LDA+U run on CuO₈Sn₇ in Cm, no. 8 finished: largest single-site spin moment (m_max) = 0.408 μB
PBE+U run on F₅Na₂NiRb in P4/mbm, no. 127 finished: largest single-site spin moment (m_max) = 1.780 μB